DFT results

[AM05] AgMnO2 (space group P-1, triclinic): maximum local spin moment = 3.016 μB
[DFT (PBEsol)] YAuO2 (space group P63/mmc, hexagonal), (0001) in-plane biaxial strain of +0.5%: εzz (z normal to the (0001) plane) = -0.341 %